Simulation summary

WRuB6 (001) surface [Imm2] by r2SCAN => surface energy 2.9 J/m²
mullite-type Bi2Fe4O9 by r²SCAN+U => theoretical least direct gap 2.61 eV [measured: Bi2Fe4O9 (Pbam): smallest direct gap 2.8 eV (film, optical)]
Mo2ZnGa7 [R-3m] by r2SCAN => density 6.18 g/cm³, energy above competing phases 116 meV/atom, cohesive energy 3.31 eV/atom, states at Fermi level 0.63 per eV per atom
CsSmCdTe3 [Cmcm] by HSE06 with spin-orbit coupling where it matters, at 300 K (remark: without spin-orbit coupling) => density-of-states mass of the holes in HSE06 0.71 mₑ, density-of-states mass of the electrons in HSE06 0.78 mₑ